DFT results

zinc-blende ZnS (F-43m), Ti on Zn's site, net spin 0 μB at charge +2 and 1 μB at charge +1 by r2SCAN (remark: from an extrapolated curve; such barriers missed their lab check, and real ones can be far lower) → classical capture barrier from the configuration-coordinate curves (electron capture at charge +2) 1.96 eV
α-quartz SiO2 (P3221), Zr on Si's site next to interstitial O, charge -1, spin 1/2, about C1 symmetry, nucleus: O with 1 Si at 1.68 Å and 1 Zr at 2.05 Å, part of the defect, 2.04 Å from the atom with the most spin by r²SCAN on HSE06 geometries → quadrupole coupling eQVzz/h of ¹⁷O -4.73 MHz, net spin on the atom (in its Voronoi cell) 0.426 electrons